Simulation summary

## Sc-doped tetragonal (P42/nmc) Hf₀.₅Zr₀.₅O₂ with Sc on 12.5% of cation sites and compensating vacancies on 3.12% of O sites, Hf₁₄Zr₁₄Sc₄O₆₂ SQS supercell, one configuration, matched to the polar phase's (111) plane at +2% biaxial strain, own lowest-energy orientation
HSE06 on r2SCAN+rVV10 geometries results
remark: the same calculation in r2SCAN+rVV10 missed its lab check; the polar phase is strongly distorted; the tetragonal cell is distorted, and is tetragonal only on average
relative energy (polar Pca2_1 film = 0): -13.4 meV per formula unit

## Gd-doped tetragonal (P42/nmc) HfO₂ with Gd on 6.25% of cation sites and compensating vacancies on 1.56% of O sites, Hf₃₀Gd₂O₆₃ SQS supercell, one configuration, matched to the polar phase's (001) plane at +2% biaxial strain, own lowest-energy orientation
DFT (LDA) results
remark: the same calculation in r2SCAN+rVV10 missed its lab check; the tetragonal cell is distorted, and is tetragonal only on average
relative energy (polar Pca2_1 film = 0): 21.4 meV per formula unit